Calculated properties

HSE06-D3(BJ) on r²SCAN+rVV10 geometries run on AbbA BccB-stacked GaSe-type In2SSe bilayer, upper layer S-In-In-Se and lower layer Se-In-In-S from the bottom, anion positions in capital letters, lowest atomic plane first (remark: not checked against measurements) finished: ΔV (top vacuum − bottom vacuum) = 37.0 mV
optB88-vdW//rev-vdW-DF2 run on reaction Sc(Me-amd)Cp2(g) + 1/2 Si2Cl6(g) → ScSi(s) + 2 CpH(g) + 2 C2H2(g) + N2(g) + 3 HCl(g), Me-amd: N,N'-dimethylacetamidinate (remark: this method missed its lab check, putting depositions too far uphill) finished: reaction energy (electronic) = 10.82 eV, Gibbs free energy of reaction at 200 °C and 1 bar partial pressure of each gas = 5.58 eV, Gibbs free energy of reaction at 300 °C and 1 bar partial pressure of each gas = 4.63 eV, Gibbs free energy of reaction at 400 °C and 1 bar partial pressure of each gas = 3.69 eV
r²SCAN+rVV10//rev-vdW-DF2 run on Al(C2H5)3F* dissociation to Al(C2H5)3* + F* on the (110) face of Al-terminated D0₂₃ (ZrAl3-type) ZrAl3 (remark: this method puts whole depositions too far uphill) finished: reaction energy at infinite separation of the adsorbed species = -0.09 eV
RPBE run on Si(110)/SiO2 interface, Si dangling bond (backed by three Si, a centre of the Pb family) near the interface, 0.7 Å into the Si from interface 2, total charge 0, reaction: Si• + H2 → Si-H + H (remark: one path at one site in one model; the same calculation in HSE06 missed its lab check) finished: reaction energy for infinitely separated reactants and products = 1.42 eV
r2SCAN run on GaP, vacancy on the P sublattice, net magnetization 1 μB (q = -2), 0 μB (q = -3) (remark: one charge is never the lowest (negative U); the same atoms are lower as another defect; such energies were too low in their lab check) finished: vertical photoionization energy for electron emission from charge state -3 = 0.51 eV, vertical transition energy for radiative hole capture, initial charge state -3 = 1.34 eV
r2SCAN run on diffusion of the pair of substitutional Cl and a vacancy on Si sites along the (011) twin boundary in MnP-type NiSi (remark: not checked against measurements) finished: barrier height for diffusive migration along [100] = 1.45 eV, barrier height for diffusive migration along [01-1] = 1.41 eV, excess migration barrier over bulk for the easiest direction = -0.04 eV, migration barrier in the easiest direction minus the bulk's, plus the segregation energy = -0.46 eV
r2SCAN run on amorphous indium gallium zinc oxide with an atomic ratio of In:Ga:Zn = 1:3:6, Ga atom (with a share of the trapped electrons; neighbours O at 1.88, 1.94, 1.98 and 2.15 Å; nearest metal In at 2.59 Å; 2.0 Å from the defect) at an O vacancy holding one H (charge -1; as H on metal; the missing O was bonded to 1 In, 1 Ga and 2 Zn; nearest metals Zn at 1.9 Å, Zn at 2.0 Å, Ga at 2.0 Å, In at 2.2 Å and Zn at 2.8 Å) (remark: not checked against measurements; a learned potential made the glass; it may ionize in a larger cell; metals trap two of the electrons, and in HSE06 such forms are almost never as stable as charge +1; without the cell's charged background, about 0.2 eV higher per unit of positive charge; with the core hole its sign may differ) finished: Ga 1s binding energy shift without final-state effects, relative to the Ga average in the defect-free film = -0.15 eV, initial-state Ga 1s core-level binding energy shift relative to the same atom in the defect-free structure = -0.08 eV
HSE06 run on hafnon (HfO4Si), vacancy–F defect pair (V_O–F_O), q = -2, S = 1/2, approximate Cs symmetry finished: net spin magnetization summed over all F sites = 0.00 electrons, net spin magnetization summed over all Hf sites = 0.49 electrons, net spin magnetization summed over all O sites = 0.27 electrons, net spin magnetization summed over all Si sites = 0.24 electrons
harmonic transition-state theory on optB88-vdW//rev-vdW-DF2 run on AlH2(Cp)* → AlH2* + (Cp)* on Al/Rh-terminated RhAl(110) (remark: the same calculation in rev-vdW-DF2 missed its lab check on barriers; an adsorbate's ring lies on the surface, and has nearly left its metal) finished: log10 k_fwd (s⁻¹) at 200 °C = 10.6, log10 k_fwd (s⁻¹) at 300 °C = 11.1, log10 k_fwd (s⁻¹) at 400 °C = 11.5
PBEsol on r²SCAN geometries run on CW in #187, vacancy-assisted Zn migration, substitutional on the W site, paired with V_W (remark: not checked against measurements) finished: solute–vacancy binding energy (positive = attractive) = 0.59 eV
r2SCAN run on ZrSi2 in Cmcm, Ir migration by the vacancy mechanism, on Zr's site, paired with a vacancy of Zr, axes c < a < b (remark: not checked against measurements) finished: solute–vacancy binding energy (positive = attractive) = 0.37 eV
r²SCAN molecular dynamics run on initially bare Mo(110), then modified (added H: 28.6 per nm²), recoil ejection of H from the surface, kick along the outward normal to the H atom, which has 1 H-Mo bond to the surface and is outermost, 0.84 nm² cell at 0 K, one trajectory after a recoil of 2.838 eV finished: atomic-sphere-projected spin magnetic moment of the hydrogen at 2.45 fs into the trajectory = 0.00 μ_B, atomic-sphere-projected spin magnetic moment of the hydrogen at 5.79 fs into the trajectory = 0.24 μ_B, atomic-sphere-projected spin magnetic moment of the hydrogen at 10.91 fs into the trajectory = 0.33 μ_B, atomic-sphere-projected spin magnetic moment of the hydrogen at 18.14 fs into the trajectory = 0.37 μ_B, atomic-sphere-projected spin magnetic moment of the hydrogen at 28.68 fs into the trajectory = 0.38 μ_B, atomic-sphere-projected spin magnetic moment of the hydrogen at 40.38 fs into the trajectory = 0.38 μ_B
HSE06 ΔSCF on r²SCAN geometries run on monoclinic HfO2, Li–Sn defect pair (Li_i–Sn_Hf), charge -1, atom: O with 1 Li at 1.93 Å and 3 Hf at 2.14 to 2.25 Å, 1.9 Å from the defect (remark: such values missed their lab check) finished: O 1s binding energy shift with respect to the corresponding site in the pristine bulk = -0.78 eV, O 1s XPS chemical shift vs. the mean of all oxygen sites in the defect-free crystal = -0.52 eV
PBEsol run on hydroxylated α-Al2O3(0001), with 15.3 bridging OH per nm², band of the bend of OH bonded to two Al (the 3rd highest in wavenumber of 4 such; one mode per cell) at the reacting site after the step O-SiMe3* + AlMe3 → O-AlMe2* + SiMe4 (earlier: SiMe3(NMe2) binds at O-H and loses NMe2 as HNMe2), 1.4 nm² cell (remark: not checked against measurements; the product may have lower forms; less sure, as it couples to atoms that were held) finished: out-of-plane IR intensity per cell = 17 km/mol
r2SCAN run on amorphous In2O3, In atom (bonded to 5 O; to 6 O without the defect; 2.45 Å from the defect) at an O vacancy holding two H (charge +2; as one H on metal and a hydroxyl; the missing O was bonded to 3 In; nearest metals In at 2.2 Å, In at 2.3 Å, In at 2.4 Å, In at 3.2 Å and In at 3.2 Å) (remark: not checked against measurements; a learned potential made the glass; without the cell's charged background, about 0.2 eV higher per unit of positive charge; with the core hole its sign may differ) finished: In 1s binding energy shift without final-state effects, relative to the In average in the defect-free film = 0.67 eV, initial-state In 1s core-level binding energy shift relative to the same atom in the defect-free structure = 0.43 eV
DD-PBE0 run on self-trapped holes (a peroxide at charge +2) in amorphous Ga-Zn oxide (Ga:Zn = 1:1), on atoms at most a few Å from an O site at the VB maximum, starting bond distances to Ga/Zn/Zn = 1.85/1.92/2.04 Å (remark: a learned potential made the glass; not checked against measurements, and a related check on crystals missed; one site in one model) finished: trap depth Ec − Et (0/2+) = 2.59 eV, trap level Et − Ev (0/2+) = 1.82 eV
RPBE//rev-vdW-DF2 run on the reaction Ir(C2H4)2(acac)* → Ir(CH3C(O)CC(CH3)O)(C2H4)2* + H* on Ir(211) precovered with 1.6 acac per nm², 1.82 nm² cell, acac: acetylacetonate (remark: the layer has a lower arrangement that the search missed; the layer rearranges into a higher form than its reference, and a lower one may exist; the search may have missed a lower arrangement of the layer) finished: transition-state energy referenced to the vapor-phase reactant = 1.58 eV, transition-state destabilisation relative to the clean surface, both energies referenced to the gas (positive = less stable) = 1.47 eV
transition-state theory on r²SCAN+rVV10 with PBEsol's prefactor run on a single Ag adatom at a close-packed step of Nb(110) (remark: this method missed its lab check on barriers; the program warned about an electronic state; the slab's magnetism may be an artefact) finished: rate constant k(25 °C) per path for descent of the step by hopping = 1100 s⁻¹, rate constant k(100 °C) per path for descent of the step by hopping = 72000 s⁻¹, rate constant k(250 °C) per path for descent of the step by hopping = 8.4e+06 s⁻¹, rate constant k(400 °C) per path for descent of the step by hopping = 1.2e+08 s⁻¹
optB86b-vdW on r²SCAN geometries run on V2AlC in P63/mmc, Os on V's site (remark: not checked against measurements) finished: dissolution energy of Os with elemental bulk Os and V as reference states = 1.39 eV
LAK on r²SCAN geometries run on amorphous indium gallium zinc oxide with an atomic ratio of In:Ga:Zn = 2:3:1, O atom (bonded to 2 In and 1 Ga at 1.81 to 2.24 Å), defect-free, melt-quenched sample 8 (remark: such values missed their lab check; a learned potential made the glass) finished: ¹⁷O quadrupolar coupling constant C_Q = 5.02 MHz
r²SCAN+rVV10 run on amorphous InGaZnO4 with 6.9 OH per nm², band of the O-H stretch of hydrogen-bonded OH bonded to Ga and In (one mode per cell) at the reacting site after the step O-SiH3* + H2O → O-SiH2(OH)* + H2 (earlier: SiH3(NiPr2) binds at O-H and loses NiPr2 as HNiPr2), 1.2 nm² cell (remark: such values missed their lab check in r2SCAN+rVV10; one small patch, and a learned potential made the glass; the product may have lower forms) finished: harmonic wavenumber = 3216 cm^-1, harmonic freq. (deuterated, H → D) = 2349 cm^-1
HSE06 run on rhombohedral Bi2Se3 in #166, Be atom occupying a Bi lattice site (remark: spin-orbit coupling matters here, and is left out; this method missed its lab check) finished: trap level Et − Ev (1-/1+) = 0.14 eV, trap depth Ec − Et (1-/1+) = 0.70 eV
DLPNO-CCSD(T)/CBS//B3LYP-D4 plus ωB97M-V/SMD solvation run on the aqueous cleavage of the Si-O bond of SiF3-OSiH3 (a cluster model of SiO2) by F⁻, no further explicit waters, etchant at 1 mol/L, associative path (remark: this method missed its lab check; with so few waters the separated reactants lie too high, so the etchant seems too reactive) finished: free energy of the pre-reaction complex with respect to the isolated reactants at 25 °C = 17.4 kJ mol⁻¹, free energy of the adduct intermediate relative to the isolated reactants at 25 °C = -114.3 kJ mol⁻¹, G_rel of the product complex (25 °C, reference: infinitely separated reactants) = 28.0 kJ mol⁻¹
harmonic transition-state theory on r²SCAN+rVV10//rev-vdW-DF2 run on *CHCCHCHCHCCH + *O → *CHCCHCHCHCC + *OH on Rh(100) (remark: the same calculation in rev-vdW-DF2 missed its lab check on barriers) finished: log10 of the forward rate constant in s⁻¹ at 200 °C, per site at unit coverages = -1.3, log10 of the forward rate constant in s⁻¹ at 300 °C, per site at unit coverages = 1.1, log10 of the forward rate constant in s⁻¹ at 400 °C, per site at unit coverages = 2.9, log₁₀(k_−1/s⁻¹), reverse step, per site with θ = 1 for each reacting adsorbate, T = 300 °C = 2.6